Calculated properties

## Tl2CaPbO6 (#146)
DFT-r2SCAN results
mean electron effective mass: 0.21 electron masses

## Ca4TiSn3Si4O20 (#2)
r²SCAN shifted to the HSE06 gap results
refractive index at long wavelengths: 1.78
electronic permittivity: 3.16
refractive index at 589 nm: 1.80
birefringence at long wavelengths: 0.053
birefringence at 589 nm: 0.057
Abbe number: 47

## Rb2MnGeI6 (P1)
r²SCAN+U+rVV10 results
theoretical band gap: 2.6 eV

## CaCdP2O7 (P-1)
r²SCAN shifted to the HSE06 gap results
refractive index at 589 nm (nearly perpendicular to the ac plane): 1.69
refractive index at 589 nm (at 6° from a): 1.70
refractive index at 589 nm (at 7° from c): 1.70

## Mg2Ag2Au5 (#2)
DFT-r2SCAN results
reflectance (450 nm): 58 %
reflectance (550 nm): 77 %
reflectance (633 nm): 83 %
reflectance (650 nm): 84 %

## DyYN2 (P4/mmm)
DFT-r2SCAN results
distance to the next valence band: 0.00 eV

## In3NpF7 (#8)
r²SCAN+U results
magnetisation: 0.15 T

## Cs4(HSeO4)(HSO4)3 (#1)
r²SCAN with spin–orbit coupling results
valence spin splitting: 0.00 meV
conduction spin splitting: 0.00 meV

## Bi2MoSbO8 (#65)
DFT-HSE06 results
theoretical band gap: 1.7 eV

## Li3FeSiO5 (#33)
r²SCAN+U results
electrons per atom (filled shells, Fe 3d): 5.7
band centre from the valence band top (filled shells, Fe 3d): -4.99 eV
electrons per atom (filled shells, Si 3p): 0.9
band centre from the valence band top (filled shells, Si 3p): -3.50 eV
electrons per atom (filled shells, O 2p): 5.2
band centre from the valence band top (filled shells, O 2p): -2.12 eV

## Ba2TiTaO6 (Immm)
r²SCAN+U shifted to the HSE06 gap results
refractive index at long wavelengths: 2.24
electronic permittivity: 5.02
refractive index at 589 nm: 2.50
birefringence at long wavelengths: 0.050
birefringence at 589 nm: 0.144
onset of direct absorption at 1 per μm: 1.90 eV

## U2Rh2In (P4/mbm)
DFT-r2SCAN results
electrons per atom (filled shells, In 5s): 1.0
band centre from the Fermi level (filled shells, In 5s): -5.76 eV
electrons per atom (filled shells, In 5p): 1.9
band centre from the Fermi level (filled shells, In 5p): -2.39 eV